DFT results

| crystal | symmetry | system | method | remark | result | observed |
|---|---|---|---|---|---|---|
| Mo5SiAs2 | I4/mcm | (211) surface | r2SCAN meta-GGA | - | E_vac − EF 4.20 eV | - |
| cubic magnesium tantalum nitride MgTa2N4 | Fd-3m | - | HSEsol | - | magnetic moment 0.00 μB/atom | - |
| Zn2SiS4 | C2 | - | r2SCAN meta-GGA | - | magnetic moment 0.00 μB/atom | - |
| orthorhombic titanium oxide TiO2 | Cmce | - | r2SCAN meta-GGA | - | density 3.72 g cm⁻³; formation energy ΔEcp relative to the most competing phases 29 meV atom⁻¹; atomization energy per atom 6.75 eV/atom | TiO2 (phase not stated): cohesive energy 435 kcal/mol; TiO2 (rutile, P42/mnm): density 4.25 g/cm³ (synthetic) |
| GeNb4S8 | P63/mmc | - | r2SCAN+rVV10 | - | density 4.50 g cm⁻³; atomization energy per atom 5.45 eV/atom; density of states at the Fermi energy 0.368 per eV per atom | GeNb4S8 (6H-NbS2 sublattice, hexagonal): density 4.87 g/cm³ (calculated from lattice parameters, X-ray) |
| monoclinic silver copper rhenium chloride AgCuReCl6 | P2_1 | (001) surface, slab: large | the study of adsorption in HSE06 (starting from r2SCAN+rVV10's structures) | - | ΔE_ads(H2O) at the HSE06 level -0.36 eV | - |
| orthorhombic Pr-Pd-Sn compound Pr2PdSn6 | Cmmm | - | r2SCAN meta-GGA | - | heat of formation -0.60 eV/atom | - |
| HfC | P63/mmc | - | r2SCAN meta-GGA | - | volume per atom 14.8 Å³ per atom | - |
| TaNbSi4 | F222 | (101) surface, slab: large | BEEF-vdW, on RPBE's structures | - | energy of adsorption Ead of hydrogen at the BEEF-vdW level -0.23 eV | - |
| NiPdPt2 | P4/mmm | - | r2SCAN meta-GGA | - | magnetic moment 0.52 μB/atom | - |
| GaAlSe3 | I41/amd | - | r2SCAN+rVV10 | - | magnetic moment 0.00 μB/atom | - |
| CdNiGe2O6 | C2/c | (010) surface | r2SCAN meta-GGA | - | E_vac − E_VBM 6.37 eV | - |
| tetragonal Na2CuSbSe4 | I-4 | - | HSE06 hybrid DFT | - | calculated lowest direct bandgap 1.53 eV; calculated E_gap with SO coupling 1.50 eV; density 4.00 g cm⁻³; formation energy ΔEcp relative to the most competing phases 18 meV atom⁻¹ | - |
| HfMnIr2 | Fm-3m | - | r2SCAN meta-GGA | - | rigidity modulus 73 GPa; elastic modulus 196 GPa | - |
| orthorhombic titanium cobalt beryllium silicide Ti3Co4Be7Si | Immm | - | r2SCAN meta-GGA | - | magnetic moment 0.00 μB/atom | - |
| triclinic lutetium bismuth oxide LuBi3O6 | P-1 | - | r2SCAN+U | - | calculated lowest direct bandgap 2.13 eV | - |
| tetragonal Sr3Ir8PbGe6Si2 | P4mm | - | r2SCAN meta-GGA | - | heat of formation -0.63 eV/atom | - |
| monoclinic silver chromium fluoride Ag4CrF7 | P2_1 | - | r2SCAN meta-GGA | the magnetic order is undecided | site magnetic moment (max.) 2.39 μ_B; μ_0M_s 0.21 T; energy of the lowest non-ferromagnetic order relative to the ferromagnetic state 0.0 meV per magnetic atom | - |
| triclinic niobium rhenium oxide NbReO6 | P-1 | - | r2SCAN+rVV10 | - | bulk modulus B0 78 GPa | - |
| InWO4F | C2/c | - | HSE06 hybrid DFT | - | calculated lowest direct bandgap 5.61 eV; calculated E_gap with SO coupling 5.52 eV | - |
| hexagonal Ru-Os compound RuOs3 | P6_3/mmc | - | r2SCAN meta-GGA | - | density 20.10 g cm⁻³; formation energy ΔEcp relative to the most competing phases 0 meV atom⁻¹; atomization energy per atom 7.61 eV/atom; density of states at the Fermi energy 0.61 per eV per atom | - |
| tetragonal hafnium zirconium oxide HfZr3O8 | I-42m | - | r2SCAN meta-GGA | - | magnetic moment 0.00 μB/atom | - |
| hexagonal Y-Pd compound Y7Pd3 | P6_3mc | (10-10) surface | r2SCAN meta-GGA | - | surface formation energy 1.03 J/m2 | - |
| orthorhombic thulium palladium germanide Tm5PdGe2 | Cmcm | - | r2SCAN meta-GGA | - | bulk modulus B0 78 GPa | - |